DFT results

r²SCAN ΔSCF on r²SCAN+rVV10 geometries predicts that a surface Ru atom (bonded to 9 Ru, and to N of the adsorbate; 0.2 Å above the adsorbate-free surface's top heavy atom) beside the adsorbed product of the step SiH3(NiPr2) → SiH3* + NiPr2* on bare Ru(0001) (coverage 0.99 per nm²) (remark: its lab check passed, but had no case like this; the product may have lower forms) has a Ru 3d5/2 core-level binding energy relative to E_F (calibrated against one experimental peak) of 280.05 eV, a Ru 3d5/2 binding energy shift relative to the substrate peak of 0.06 eV, a Ru 3d5/2 XPS shift due to initial-state effects, measured from the substrate's own peak of 0.12 eV and a Ru 3d5/2 final-state shift vs. the substrate line of -0.06 eV.
r²SCAN ΔSCF on r²SCAN+rVV10 geometries gives a surface Ru atom (bonded to 6 Al and 4 Ru, and to C and O of the adsorbate; 0.1 Å above the adsorbate-free surface's top heavy atom) beside intact adsorbed HCHO on pristine RuAl (110) facet (coverage 1.00 per nm²) (remark: its lab check passed, but had no case like this; its calibration, in a metal, may not carry over) a Ru 3d5/2 core-level binding energy relative to E_F (calibrated against one experimental peak) of 278.98 eV.